Crystal & Case & Method & Remark & Result \\
\hline
Si–Cl cleavage of Si(OH)3-Cl by F⁻ (in water) & 3 added explicit waters, c(etchant) = 1 mol/L, along the associative path & LC-ωPBE-D3(BJ)/SMD//B3LYP-D4 & this method missed its lab check; the change with temperature is unreliable & log10 of the Eyring rate per bond in s⁻¹ (80 °C, 1 mol/L of etchant) 6.0 \\
the aqueous cleavage of the Ga-As bond of Ga(OH)2(H2O)-AsH2 (a cluster model of GaAs) by HF & 3 further explicit waters, etchant at 1 mol/L, a path on which the metal first binds the new group & LC-ωPBE-D3(BJ)/SMD//B3LYP-D4 & this method missed its lab check; the change with temperature is unreliable; the metal has fewer neighbors than in many solids, so may react far more easily than its film; the metal may hold too few waters; ωB97M-V's barriers on metals are below measured ones & log10 of the Eyring rate per bond in s⁻¹ (80 °C, 1 mol/L of etchant) 2.8 \\
oxidative attack of H2O2 on the Ge–Si bond of the Ge(SiH3)(OH)2–SiH3 cluster model of SiGe in water & 1 further explicit water, etchant at 1 mol/L, multistep oxidation & r2SCAN-D4/SMD//B3LYP-D4 & this method missed its lab check; the change with temperature is unreliable; ωB97M-V's barriers for Ge and SiGe are far above those from measured etch rates & log10 of the Eyring rate per bond in s⁻¹ (80 °C, 1 mol/L of etchant) -2.0 \\
the aqueous cleavage of the Si-Si bond of Si(SiH3)F2-SiH3 (a cluster model of silicon) by HF2⁻ & 3 further explicit waters, etchant at 1 mol/L, associative path & ωB97M-V/C-PCM//B3LYP-D4 & this method missed its lab check; the change with temperature is unreliable & log10 of the Eyring rate per bond in s⁻¹ (80 °C, 1 mol/L of etchant) 1.4 \\
cleavage of the Si–O bond in Si(CH3)3-OSiH3, a molecular model of low-k organosilicate glass, by aqueous NH3 & 3 added explicit waters, c(etchant) = 1 mol/L, along the associative path & PBE0-D3(BJ)/SMD//B3LYP-D4 & this method missed its lab check; the change with temperature is unreliable & log10 of the Eyring rate per bond in s⁻¹ (80 °C, 1 mol/L of etchant) -5.0 \\
Si(OH)3-NHSiF3 + H2O reaction in aqueous solution (Si–N cleavage, silicon nitride cluster model) & microsolvated by 3 additional waters, in pure water, associative channel & PBE0-D3(BJ)/SMD//B3LYP-D4 & this method missed its lab check; the change with temperature is unreliable; ωB97M-V's Si-N barriers are far below those from measured etch rates & log10 of the Eyring rate per bond in s⁻¹ (80 °C, in pure water) -0.6; log10 of the Eyring rate per bond in s⁻¹ (160 °C, in pure water) 0.0 \\
germanium–hydrogen bond cleavage by HF in aqueous media for germanium modeled as a Ge(GeH3)2F–H cluster & 3 added explicit waters, c(etchant) = 1 mol/L, along the associative path & ωB97M-V/C-PCM//B3LYP-D4 & this method missed its lab check; the change with temperature is unreliable; ωB97M-V's barriers for Ge and SiGe are far above those from measured etch rates & log10 of the Eyring rate per bond in s⁻¹ (80 °C, 1 mol/L of etchant) -7.8 \\
the aqueous cleavage of the Si-Si bond of Si(SiH3)(CH3)(OH)-SiH3 (a cluster model of silicon with carbon) by OH⁻ & 3 further explicit waters, etchant at 1 mol/L, associative path & ωB97M-V/C-PCM//B3LYP-D4 & this method missed its lab check; the change with temperature is unreliable; B3LYP-D4 and ωB97M-V disagree, so the saddle may be misplaced & log10 of the Eyring rate per bond in s⁻¹ (80 °C, 1 mol/L of etchant) 4.9 \\
aqueous cleavage of the Si-O bond of Si(OH)3-OH by HO2⁻ (keeping its O-O bond) & 3 added explicit waters, c(etchant) = 1 mol/L, along the associative path & DLPNO-CCSD(T)/CBS//B3LYP-D4 plus ωB97M-V/SMD solvation & this method missed its lab check; the change with temperature is unreliable & log10 of the Eyring rate per bond in s⁻¹ (80 °C, 1 mol/L of etchant) 3.7 \\
the aqueous cleavage of the Si-O bond of Si(OSiH3)2(CH3)-OSiH3 (a cluster model of a low-k organosilicate) by HF2⁻ with NH4⁺ & 3 further explicit waters, etchant at 1 mol/L, its parts already together, associative path & PBE0-D3(BJ)/SMD//B3LYP-D4 & this method missed its lab check; the change with temperature is unreliable & log10 of the Eyring rate per bond in s⁻¹ (80 °C, 1 mol/L of preassociated etchant) 0.6 \\
aqueous Si-O scission with HF2⁻ as the etching species (Si(OH)3-OSi(OH)3 cluster for SiO2) & no further explicit waters, etchant at 1 mol/L, associative path & ωB97M-V/C-PCM//B3LYP-D4 & this method missed its lab check; the change with temperature is unreliable; with so few waters the separated reactants lie too high, so the etchant seems too reactive & log10 of the Eyring rate per bond in s⁻¹ (80 °C, 1 mol/L of etchant) 6.4 \\
silicon nitride wet-etch step in which water, aided by H3PO4, cleaves the Si-N bond of the model cluster Si(OH)3-N(SiH3)2 in aqueous solution & 3 added explicit waters, c(etchant) = 1 mol/L, along the associative path & PBE0-D3(BJ)/SMD//B3LYP-D4 & this method missed its lab check; the change with temperature is unreliable; ωB97M-V's Si-N barriers are far below those from measured etch rates & log10 of the Eyring rate per bond in s⁻¹ (80 °C, 1 mol/L of etchant) -0.3; log10 of the Eyring rate per bond in s⁻¹ (160 °C, 1 mol/L of etchant) 0.1 \\
HF-induced splitting of SiF3-OSiF3 (SiO2 model cluster) at its Si–O bond with H3O⁺ as co-reactant under aqueous conditions & 3 additional explicit water molecules, 1 M preassociated etchant, associative pathway & LC-ωPBE-D3(BJ)/SMD//B3LYP-D4 & this method missed its lab check; the change with temperature is unreliable; rough, as its top isn't a saddle & log10 of the Eyring rate per bond in s⁻¹ (80 °C, 1 mol/L of preassociated etchant) 5.6 \\
Si(SiH3)(SnH3)(OH)-H + HO2⁻ reaction (Si-H oxidation in water, cluster model of SiGeSn) & multistep oxidation in 1 M etchant with 3 extra explicit solvent waters & PBE0-D3(BJ)/SMD//B3LYP-D4 & this method missed its lab check; the change with temperature is unreliable & log10 of the Eyring rate per bond in s⁻¹ (80 °C, 1 mol/L of etchant) 4.3 \\
HF2⁻-mediated Si–O bond breaking with NH4⁺ participation in the SiO2 model compound Si(OSiH3)F2-OSiH3 in water & 3 additional explicit water molecules, 1 M preassociated etchant, associative pathway & PBE0-D3(BJ)/SMD//B3LYP-D4 & this method missed its lab check; the change with temperature is unreliable & log10 of the Eyring rate per bond in s⁻¹ (80 °C, 1 mol/L of preassociated etchant) 4.9 \\
Si–C bond-breaking reaction of Si(OH)3-C(SiH3)3 (a cluster modeling SiC or SiCO) with OH⁻ in water & 3 added explicit waters, c(etchant) = 1 mol/L, along the associative path & ωB97M-V/C-PCM//B3LYP-D4 & this method missed its lab check; the change with temperature is unreliable & log10 of the Eyring rate per bond in s⁻¹ (80 °C, 1 mol/L of etchant) 3.6 \\